Crystal, System, Functional, Remark, Result
atomic Cl adsorbed on Al-terminated θ-CuAl2(001) precovered with 19.2 H per nm², simulation cell of 1.46 nm² in the surface plane, RPBE//rev-vdW-DF2, the same calculation in rev-vdW-DF2 missed its lab check on clean surfaces; the surface itself rearranges, Ead (negative = bound) -3.14 eV; change in adsorption energy relative to the clean surface (positive = weaker binding) 0.44 eV
(101)-oriented alpha-cristobalite SiO2 with 4.9 Q3 Si-OH surface sites per nm², "band of the antisymmetric deformation of CH3 bonded to N (8 modes per cell) at the reacting site after the step O-Mo(NMe2)3* → O-MoH(NMe2)2* + MeN=CH2 (earlier: Mo(NMe2)4 binds at O-H and loses NMe2 as HNMe2), lateral cell size 1.6 nm²", DFT-PBEsol, "not checked against measurements; the product may have lower forms; rough, from few k-points", per-cell infrared absorption intensity summed over x and y in the surface plane 56 km/mol
a free-standing (100) film of 8 cation layers cut from rock salt (Fm-3m) GaN, "2×2 cell, with 2 HF taken up on each face per 36 Å² cell", r2SCAN+rVV10, "not checked against measurements; the film left that phase as it relaxed, and what it became depends on the search", "excess stress per surface in the direction of the 5.96 Å cell edge (positive values tensile) 21.71 N/m; excess stress per surface transverse to the 5.96 Å cell edge (positive values tensile) -8.71 N/m; absolute off-diagonal in-plane component of the excess stress tensor per face, with one axis along the 5.96 Å cell edge 0.01 N/m"
"HfO2(-111) (monoclinic, clean surface)", "Cl atom (in C2H6ClSi; bonded to Si, and to Hf of the surface) of reacted SiMe2Cl2 (split into C2H6ClSi (on Hf and O) and Cl (on Hf)), areal coverage of 0.76 per square nanometer", PBEsol ΔSCF on r2SCAN+rVV10 geometries, "its lab check passed, but had no case like this; other products may be lower", "Cl 2p3/2 binding energy (referenced to the vacuum level of the adsorbate-free surface, calibrated to one measured line) 205.22 eV"